Computed values

Within optB88-vdW, RuTa<sub>3</sub>W<sub>2</sub> (P4/mmm) is found to have an electronic density of states near the Fermi level (within about 0.2 eV) of 0.562 states/eV per atom.
Within PET-MAD-S 1.6 (machine-learned potential), a Zr-on-Ca substitution (site 2 of 3) in Ca<sub>5</sub>Mg<sub>4</sub>Sr (P4/mmm) (1 in 20) is found to have a ΔE<sub>sub</sub> of 1.5 eV.
HfZr3O8 (P422) was studied in GGA-PBEsol, where its ΔH<sub>f</sub> equals -3.5 eV/atom.
the (110) CaRh<sub>5</sub>Y<sub>4</sub> surface (P4/mmm) (9.6 Å film) was studied in SevenNet-0 (machine-learned potential), where its surface energy γ equals 1.1 J m-2.
the (11-20) NTiV surface (P3m1) (7.2 Å film) was studied in GGA-PBEsol, where its surface energy γ equals 3.0 J m-2.
Within GGA-PBEsol, CN<sub>3</sub>Nb<sub>3</sub>W (P3m1) is found to have a mean atomic volume of 11 Å^3/atom.
A neutral Ni vacancy defect (next to 4 Co, 4 Fe and 4 Ni) in Co<sub>2</sub>FeNi<sub>4</sub>Pt (Pmmm) (32-atom cell) was studied in optB86b-vdW, where its electronic density of states near the Fermi level (within about 0.4 eV) equals 1.206 states/eV per atom, its spin polarisation in the vicinity of the Fermi level equals -56.02 %, its total magnetization of the cell equals 36.08 μ_B and its largest atomic spin magnetic moment equals 2.737 μ_B.
manganese monogermanide (P6/mmm) was studied in SevenNet-l3i5 (machine-learned potential), where its ΔH<sub>f</sub> equals -0.2 eV/atom.
Within GGA-PBEsol, TaVWSi6 (Fmm2) is found to have an electronic density of states near the Fermi level (within about 0.2 eV) of 0.304 states/eV per atom.
AlIn<sub>2</sub>N<sub>3</sub> (P3m1) was studied in r²SCAN, where its computed widest DOS gap near the Fermi level E<sub>F</sub> equals 0.719 eV and its computed electronic gap between occupied and empty levels equals 0.719 eV.
Within optB88-vdW, Co<sub>5</sub>Cr (Cm) (remark: doubtful: it includes the strain energy of another functional's geometry) is found to have a ΔH<sub>f</sub> of 0.0 eV/atom.
the (110) GaYZr<sub>2</sub> surface (Cmcm) (8.3 Å film) was studied in HSE (remark: doubtful: it includes the strain energy of another functional's geometry), where its surface energy γ equals 1.6 J m-2.
Within vdW-DF3-opt2, the (100) surface of SrAuCuSi2 (I-4m2) (6.4 Å film) (remark: doubtful) is found to have an electronic density of states near the Fermi level (within about 0.2 eV) of 0.390 states/eV per atom.
Within PBEsol+DMFT, tavorite-type HFeSO5 (C2/c) (remark: not the ground state) is found to have a largest local d moment surviving at long times in the paramagnet of 4.720 μ_B and a maximum equal-time d-shell moment of 4.746 μ_B.
Mg5InY8Ga2 (Cmmm) (close pair) was studied in LDA, where its electronic density of states near the Fermi level (within about 0.4 eV) equals 0.840 states/eV per atom.
Within r²SCAN, the (11-20) surface of TiAuAl (P63/mmc) (6.6 Å film) is found to have a work function Φ of 4.7 eV.
Sr3Ni3Ga4 (R3m) was studied in PET-OMat-S (machine-learned potential), where its minimum optical phonon frequency ω<sub>min</sub> at the Γ point (imaginary modes negative) equals 68.56 cm⁻¹.
Within r²SCAN, a neutral Pd vacancy defect (next to 4 As and 8 Pd) in AsPd<sub>2</sub> (Cc) (36-atom cell, As-rich) is found to have an E<sub>form</sub> of 0.4 eV.
Within r²SCAN, the (110) surface of CaMgAgGa (F-43m) (9.8 Å film) is found to have a surface energy γ of 0.7 J m-2.
Au<sub>16</sub>Fe<sub>2</sub>Ti<sub>9</sub> (Imm2) (middle pair) was studied in r²SCAN (remark: doubtful: the cells may be in different spin or electronic states, so their differences needn't come from the stated change), where its pairwise interaction energy ΔE<sub>int</sub> (positive = repulsive) equals -0.009 eV.
A Bi-on-Pb substitution (site 1 of 3) in Pb<sub>4</sub>Se<sub>3</sub>Sn<sub>4</sub>Te<sub>5</sub> (Cm) (1 in 8) was studied in r2SCAN+rVV10+SOC (remark: doubtful: it includes the strain energy of another functional's geometry), where its ΔE<sub>sub</sub> equals 0.9 eV.
A 2D sheet of PtSe<sub>4</sub>Te (P-1) (1 layer) was studied in rVV10, where its electron affinity χ equals 4.7 eV.
Within r²SCAN, a Se-on-Cl substitution in a sheet of lithium hexachlorohafnate (1 in 24) is found to have an IP of 7.0 eV.
A Mn-on-Au substitution (next to 9 Au and 3 Sn) in zeta′-Au<sub>5</sub>Sn (1 in 20) was studied in PBEsol+SOC, where its largest atomic spin magnetic moment equals 4.008 μ_B and its magnitude of the largest atomic orbital magnetic moment equals 0.010 μ_B.